r2SCAN predicts that Pb$_{3}$GeO$_{6}$ (R$\bar{3}$) has a formation enthalpy of -1.26 eV atom⁻¹.
r2SCAN gives MgSr$_{2}$As$_{2}$ (Cmc2$_{1}$) a formation enthalpy of -1.28 eV atom⁻¹.
PET-OMat-S (machine-learned potential) gives InScAl2Sb4 (I-4) a formation enthalpy of -0.18 eV atom⁻¹.
r2SCAN+D3(BJ) gives HgSb$_{2}$Se$_{2}$Cl$_{2}$ (C2/m) (remark: doubtful: it includes the strain energy of another functional's geometry) a formation enthalpy of -0.51 eV atom⁻¹.
SG4 predicts that Al$_{3}$BN$_{2}$As$_{2}$ (Cm) has a formation enthalpy of -0.49 eV atom⁻¹.
r2SCAN gives KAuS2 (Pmmm) a formation enthalpy of -0.68 eV atom⁻¹.
HSE06 gives Sn$_{2}$GeSiAs$_{4}$ (I$\bar{4}$2m) a formation enthalpy of 0.19 eV atom⁻¹.
r2SCAN+D3(BJ)-ATM predicts that Mg2Pd3Sn (P-3m1) has a formation enthalpy of -0.71 eV atom⁻¹.
LDA predicts that AgYTe$_{2}$ (P2/m) has a formation enthalpy of -0.91 eV atom⁻¹.
PET-OMAD-S (machine-learned potential) gives MgAg$_{2}$GeS$_{2}$Se$_{2}$ (Fmm2) a formation enthalpy of -0.47 eV atom⁻¹.
LDA predicts that IrCuSn4 (P4/mmm) (remark: doubtful: it includes the strain energy of another functional's geometry) has a formation enthalpy of -0.14 eV atom⁻¹.
r2SCAN gives AlInScY (P4mm) a formation enthalpy of -0.51 eV atom⁻¹.
MACE-MPA-0 (machine-learned potential) predicts that B2O6SrY (No. 148) has a formation enthalpy of -2.91 eV atom⁻¹.
PBEsol predicts that Sc$_{2}$CuAgS$_{4}$ (I$\bar{4}$2m) has a formation enthalpy of -1.15 eV atom⁻¹.
MACE-MPA-0 (machine-learned potential) predicts that TiLi$_{2}$TeO$_{6}$ (R3) has a formation enthalpy of -2.16 eV atom⁻¹.
r2SCAN predicts that Sn4ZnTe5 (I4) has a formation enthalpy of -0.25 eV atom⁻¹.
HSE06 gives AlCdInSc (Pmmm) a formation enthalpy of -0.35 eV atom⁻¹.
LDA gives Sr$_{2}$SeH$_{2}$ (I4/mmm) a formation enthalpy of -1.23 eV atom⁻¹.
HSE06 gives lutetium niobate (Cmc2$_{1}$) a formation enthalpy of -3.15 eV atom⁻¹.
HSE06 predicts that AgYAs (P$\bar{6}$m2) (remark: doubtful: it includes the strain energy of another functional's geometry) has a formation enthalpy of -0.80 eV atom⁻¹.
r2SCAN predicts that Cu$_{3}$As$_{2}$O$_{8}$ (P$\bar{1}$) (remark: not the ground state) has a formation enthalpy of -1.07 eV atom⁻¹. Experiment gives Cu3As2O8 (P21/c) a formation enthalpy of -1522.6 kJ/mol (298 K).
LDA gives WLuN$_{3}$ (P2$_{1}$/m) (remark: doubtful: it includes the strain energy of another functional's geometry) a formation enthalpy of -1.28 eV atom⁻¹.
r2SCAN+D3(BJ) predicts that ordered HfS$_{0.5}$Se$_{1.5}$ (Pm) has a formation enthalpy of -1.64 eV atom⁻¹.
LDA predicts that Mg$_{3}$STe$_{2}$ (Imm2) (remark: doubtful: it includes the strain energy of another functional's geometry) has a formation enthalpy of -1.03 eV atom⁻¹.
MS-B86bl gives Ga$_{2}$ZnSTe$_{3}$ (P1) a formation enthalpy of -0.42 eV atom⁻¹.
optB86b-vdW gives Al$_{2}$RhPt$_{2}$Ru (P$\bar{4}$m2) a formation enthalpy of -0.13 eV atom⁻¹.
MACE-MPA-0 (machine-learned potential) gives CuAlO2 (Pna21) a formation enthalpy of -2.02 eV atom⁻¹.
PBEsol gives SrNa$_{2}$SbH (P4/mmm) a formation enthalpy of -0.58 eV atom⁻¹.
PET-OMat-S (machine-learned potential) gives W$_{2}$NbTa$_{3}$C$_{3}$ (P3m1) a formation enthalpy of -0.42 eV atom⁻¹.
r2SCAN predicts that AgLiTe (Cmme) has a formation enthalpy of -0.58 eV atom⁻¹.
r2SCAN+D3(BJ)-ATM gives Ag7Cu (Fmmm) a formation enthalpy of 0.05 eV atom⁻¹.
r2SCAN predicts that K$_{6}$B$_{2}$SbAsP$_{2}$ (P1) has a formation enthalpy of -0.48 eV atom⁻¹.